Calculated properties

r2SCAN+rVV10 run on isolated slab with 8 metal-atom layers built from bulk P21/c ZrO2 in the (-111) orientation, 4 O per face in a 44 Å² surface unit cell, each replaced with 2 F (remark: not checked against measurements) finished: average bond length d_avg in cation layer 1 from the surface (mean of both sides of the slab) = 2.115 angstrom, average bond length d_avg in cation layer 2 from the surface (mean of both sides of the slab) = 2.142 angstrom, average bond length d_avg in cation layer 3 from the surface (mean of both sides of the slab) = 2.141 angstrom, average bond length d_avg in cation layer 4 from the surface (mean of both sides of the slab) = 2.143 angstrom
r2SCAN+rVV10 run on a free-standing (111) film of 5 cation layers cut from polar orthorhombic (Pca21) HfO2, polar axis c, with 3 HCl taken up on each face per 45 Å² cell (remark: not checked against measurements) finished: mean cation–anion bond length in cation layer 1 (numbered from the positively polarized face) = 2.164 angstrom, mean cation–anion bond length in cation layer 2 (numbered from the positively polarized face) = 2.131 angstrom, mean cation–anion bond length in cation layer 3 (numbered from the positively polarized face) = 2.123 angstrom, mean cation–anion bond length in cation layer 4 (numbered from the positively polarized face) = 2.114 angstrom, mean cation–anion bond length in cation layer 5 (numbered from the positively polarized face) = 2.161 angstrom
r2SCAN+rVV10 run on free-standing Hf0.5Zr0.5O2 slab (parent phase: tetragonal P42/nmc, orientation: (112), cation layers: 8), orientation given in the axes of a 3.6 × 3.6 × 5.2 Å cell, Hf planes alternating with Zr planes, 3 HCl per surface, in-plane cell area 37 Å² (remark: not checked against measurements; it may have no barrier to the lower form; only metastable) finished: average bond length d_avg in cation layer 1 from the surface (mean of both sides of the slab) = 2.253 angstrom, average bond length d_avg in cation layer 2 from the surface (mean of both sides of the slab) = 2.130 angstrom, average bond length d_avg in cation layer 3 from the surface (mean of both sides of the slab) = 2.181 angstrom, average bond length d_avg in cation layer 4 from the surface (mean of both sides of the slab) = 2.146 angstrom